First-principles data

Crystal, Symmetry, Case, Theory, Energy relative to the unstrained cell [meV/atom], "Mean in-plane stress, positive in tension [GPa]"
ZnO, F-43m, -3% biaxial strain in the (110) plane, DFT (PBEsol), 14.07, -6.023